Q: What does GGA-PBEsol give for a neutral Pd-on-Ga antisite in RhPdGa (I4mm) (27-atom cell)?
A: The density of states within about 0.4 eV of the Fermi level is 0.785 states/eV per atom.

Q: What does HISS give for a neutral tin interstitial (Sn_{i}) in Fe3Sn4 (C2/m, monoclinic) (28-atom cell)?
A: The density of states within about 0.4 eV of the Fermi level is 0.227 states/eV per atom, the spin polarisation near the Fermi level is -7.00 %, the net spin moment of the cell is 0.379 μB and the largest spin moment on one atom is 2.786 μB.

Task: estimate the HSE06 hybrid DFT result for a neutral carbon vacancy (V_{C}) (site 1 of 4) in C8Ta5Zr3 (C2/m, monoclinic) (48-atom cell).
Answer: density of states within about 0.4 eV of the Fermi level 0.214 states/eV per atom

Q: What does vdW-DF-cx give for Be3CuSe2Te2 (C2, monoclinic)?
A: The density of states within about 0.4 eV of the Fermi level is 0.464 states/eV per atom.